| crystal | symmetry | theory | result |
|---|---|---|---|
| ReZnLi4O6 | C2 | r²SCAN | quadrupole coupling size (Re) 246 MHz; highest NQR line (Re) 73.7 MHz |
| KAuI2Br | I4/mmm | r2SCAN+rVV10 | quadrupole coupling size (I) 1348 MHz; highest NQR line (I) 404 MHz; field gradient Vzz (Br) 43.5 ×10²¹ V/m²; field gradient's asymmetry (Br) 0.00; quadrupole coupling size (Br) 325 MHz; highest NQR line (Br) 163 MHz |